| formula | space group | system | method | remark | result |
|---|---|---|---|---|---|
| Ba2Mg2Ga | P-1, #2 | - | DFT-r2SCAN | - | density of states within about 0.4 eV of the Fermi level 0.626 states/eV per atom |
| Fe6Cr2MoMn3 | Immm, #71 | - | PBEsol+DMFT | - | largest lasting moment of a d shell in the paramagnet 2.795 μB; largest instantaneous moment of a d shell 3.155 μB |
| Ti2Si3 | Fmmm, #69 | vanadium on the Ti site (11-fold site), 1-in-12 replacement | r²SCAN+SOC | - | density of states within about 0.4 eV of the Fermi level 0.376 states/eV per atom |
| SrZnSn2 | P2_1/m, #11 | (010) surface, thickness t = 6.8 Å | DFT-PBEsol | doubtful: the reference from which the result counts may be unsound | surface energy 0.66 J/m2 |
| Cu2ZnSiS2Te2 | Fmm2 | - | PET-MAD-S 1.6 (machine-learned potential) | - | volume 22.0 Å³/atom |
| W4Ag | I4/m, #87 | Cu on the Ag site, 1-in-5 replacement | DFT-PBEsol | - | substitution energy -0.63 eV |
| Li2CaMgCl6 | R3, #146 | Ag on the Mg site, 1-in-4 replacement | DFT-r2SCAN | - | calculated widest gap near the Fermi level 5.232 eV; calculated gap between filled and empty levels 0.000 eV |
| Ti5In2N3 | R-3m, #166 | Bi on the In site, 1-in-8 replacement | N12 | - | density of states within about 0.4 eV of the Fermi level 0.583 states/eV per atom |
| vanadium monoselenide (VSe) | Cmcm, #63 | Au on the vanadium site, 1-in-16 replacement | r²SCAN+D3(BJ) | doubtful: it includes the strain energy of another functional's geometry | substitution energy 2.94 eV |
| KLiTe | P4/nmm | - | DFT-PBEsol | doubtful | hole mass (harmonic mean over directions) 0.610 m_e |
| Sc2MnCo3 | P-3m1, #164 | - | DFT-PBEsol | - | density of states within about 0.4 eV of the Fermi level 0.547 states/eV per atom; spin polarisation near the Fermi level 25.56 %; largest spin moment on one atom 3.027 μB |
| RhMn3Te8 | R-3m, #166 | sheet, 1L | r²SCAN+rVV10 | doubtful | spin polarisation near the Fermi level 47.58 % |
| Mg4ZnS3Se2 | Cm, #8 | - | PET-OMAD-S (machine-learned potential) | - | volume 23.2 Å³/atom |
| Sc6Sn2O | P-3m1, #164 | (0001) surface, thickness t = 15.3 Å | r²SCAN+D3(BJ)-ATM | - | calculated band gap 0.00 eV |
| tetragonal silver cadmium iodide | I-42m, #121 | (101) surface, thickness t = 17.0 Å | TASK | - | ionization energy 6.37 eV |
| VPd4Ni3Ge4 | Amm2, #38 | - | DFT-r2SCAN | - | density of states within about 0.4 eV of the Fermi level 0.444 states/eV per atom; spin polarisation near the Fermi level -8.30 %; largest spin moment on one atom 1.884 μB |